Calculated properties

Compound, Symmetry, Method, Remark, Mean first-shell distance ⟨R⟩ for the Pb site [Å]
Pb3Si4C2Ge5, R3m, r²SCAN, doubtful: the result may have an error that comes from the set-up or the analysis, 2.499
Cu2Pb2PBi3, C2, r²SCAN, -, 2.653
PbFBr, "C2/m, no. 12", rev-vdW-DF2, -, 2.388
Pb7Si2C3, "Cm, no. 8", r²SCAN, -, 2.551
Ge2PbC2, "C2/m, no. 12", r²SCAN, -, 2.609
Pb2GeO4, P21/c, r²SCAN, -, 2.742
Pb5Y4Ge, "C2/m, no. 12", r²SCAN, -, 3.249
GePb5C2, "Pm, no. 6", GGA-PBEsol, -, 2.978
Nb4Pb2Ba3O15, "P3m1, no. 156", HSE, doubtful: the result may have an error that comes from the set-up or the analysis, 2.756